DFT results

Formula; System; measured; Theory; Remark; Result
Nb(110) on NaF(001) (rock salt structure); -; -; r²SCAN+rVV10; this method failed a lab check: a work of adhesion's change between two substrates; "ideal work of separation 0.41 J/m2; interfacial work of adhesion (bounded above by 2γ of the metal) 0.41 J/m2; wetting angle θ 147 degrees"
Ga in place of Ge at the interface of Y3Ge5(0001) on Ge(111); 1.2×10¹⁴ per cm²; -; DFT-r2SCAN; "the Fermi level reaches a band edge; an idealized interface; this method failed its lab check"; "Schottky barrier height for electrons 0.09 eV; p-type Schottky barrier height 0.27 eV"
CuAl (11-2) (C2/m) grown on K2PtS2 (011) (Immm); -; -; r²SCAN+rVV10; -; "shortest interatomic distance across the interface 2.28 Å; interface dipole 2.36 eV"
In(101) on WSi2(110) (molybdenum disilicide structure); -; -; r²SCAN+rVV10; -; "ideal work of separation 1.77 J/m2; interfacial work of adhesion (bounded above by 2γ of the metal) 1.03 J/m2; wetting angle θ 0 degrees; film–substrate separation 2.42 Å"
P6/mmm HfB2(10-11) on F-43m AlSb(110); -; -; r²SCAN+rVV10; this method failed a lab check: work of separation; ideal work of separation 1.77 J/m2
interface between CuAu (101) and Pb-ended PbTiO3 (100) (tetragonal perovskite structure); -; -; r²SCAN+rVV10; -; film–substrate separation 2.58 Å
La4Rh3 on an InGaP2 (001) substrate; -; -; r²SCAN with HSE06 band edges; this method failed its lab check; "electron Schottky barrier 0.45 eV; hole Schottky barrier 1.29 eV"
crystalline Ti3Tl gate on a-Al2O3, interfacial oxygen 2 nm⁻²; -; -; DFT-r2SCAN; "a learned potential made the glass; this method failed its lab check"; Φm,eff 3.596 eV
C replacing Ge or Si at the interface between Ge and the Si(110) substrate; 1.59×10¹⁴ per cm²; -; DFT-r2SCAN; -; site energy w.r.t. the main interface site (substitutional, bulk-like Ge) 0.29 eV
I4/mmm Pt2Si(100) on Fm-3m CrN(100); -; -; r²SCAN+rVV10; -; "shortest interatomic distance across the interface 1.78 Å; interface dipole 1.28 eV"
Si (110) (Fd-3m) with a SiGe (110) (F-43m) overlayer, fit 2; -; the interface of Si with Si0.5Ge0.5: valence band offset 360 meV, or 0.36 eV (Si0.5Ge0.5's edge is the higher, film, strained, on unstrained Si (y = 0), error 60 meV, in situ x-ray photoemission), conduction band offset 165 meV (Si0.5Ge0.5's edge is the higher, film, strained superlattice, on Si0.75Ge0.25 buffer, thermally activated vertical transport); DFT-HSE06; this method missed its lab check; "valence band step from Si to SiGe 0.39 eV; conduction band step from Si to SiGe 0.28 eV"
largely disordered AuCd on amorphous HfO2 with 2 O/nm² between them; -; -; DFT-r2SCAN; a learned potential made the glass; "work function of the metal surface exposed by separating the interface 5.018 eV; work of separation W_sep without relaxation 2.181 J/m2"
HfO2 (010) (Pbca) with a Sb2Te (0001) (P-3m1) overlayer; -; -; r²SCAN+rVV10 with HSE06 band edges; this method failed a lab check: a barrier's change between two metals on one substrate; "electron Schottky barrier 2.21 eV; hole Schottky barrier 3.80 eV"
Zr2Cu on ZnO(0001); -; -; DFT-r2SCAN; -; interface energy -4.41 J/m2
Fe-on-Ga or Fe-on-In substitutional defect at the interface of In0.25Ga0.75N on (0001) GaN; 2.85×10¹⁴ per cm²; -; DFT-HSE06; a nearly equal site gives another shift; "energy at the Ga site in bulk GaN relative to the main interface site 0.05 eV; energy difference ΔE for Ga-site substitution in the first GaN atomic layer, measured from the main interface site 0.04 eV; substitutional impurity energy on the gallium site in the second atomic plane of In0.25Ga0.75N, referenced to the principal interface site 0.00 eV; energy at the Ga site in bulk In0.25Ga0.75N relative to the main interface site -0.02 eV"
interfacial phosphorus impurity on silicon lattice sites, TiSi(001) on Si(111); 1.95×10¹⁴ per cm²; -; DFT-r2SCAN; "the contact is strongly strained; an idealized interface; this method failed its lab check"; "dopant segregation energy (interface minus Si bulk) -1.38 eV; ΔE_seg (TiSi bulk → interface) -0.61 eV; partition energy ΔE_part (TiSi − Si) -0.77 eV"
crystalline Cd on amorphous ZrO2; -; -; DFT-r2SCAN; a learned potential made the glass; "work function of the metal surface exposed by separating the interface 4.040 eV; work of separation W_sep without relaxation 0.343 J/m2"
interface between Sr (111) and Ti-ended Ti2SnC (0001) (211 MAX structure); -; -; r²SCAN+rVV10; this method failed its lab check; "ideal work of separation 1.90 J/m2; interfacial work of adhesion (bounded above by 2γ of the metal) 0.86 J/m2; wetting angle θ 0 degrees"
crystalline Mo3AlN4 gate on a-ZrO2, interfacial oxygen 2 nm⁻²; -; -; DFT-r2SCAN; "a learned potential made the glass; this method failed its lab check"; Φm,eff 4.057 eV
interface between CuAu (101) and Hf-ended SrHfO3 (010) (orthorhombic perovskite structure); -; -; r²SCAN+rVV10; -; film–substrate separation 2.20 Å
crystalline NbZrN2 on amorphous ZrO2 with 4.5 O/nm² between them; -; -; DFT-r2SCAN; a learned potential made the glass; work function of the metal surface exposed by separating the interface 5.770 eV
W3V gate on a-Al2O3; -; -; r²SCAN with HSE06 band edges; "a learned potential made the glass; doubtful"; hole Schottky barrier 4.55 eV
Y3Ge5 (010) (Fdd2) grown on SiO2 (10-10) (P3_221); -; -; r²SCAN+rVV10; -; shortest interatomic distance across the interface 2.16 Å
InAs/GaSb(001) heterojunction with an interfacial Sc_Ga defect; 1.33×10¹⁴ per cm²; -; DFT-HSE06; -; "energy at the Ga site in bulk GaSb relative to the main interface site 0.07 eV; relative energy E_rel at the gallium site in the 4th atomic plane of GaSb (main interface site as reference) 0.08 eV; substitutional impurity energy on the gallium site in the second atomic plane of GaSb, referenced to the principal interface site 0.00 eV"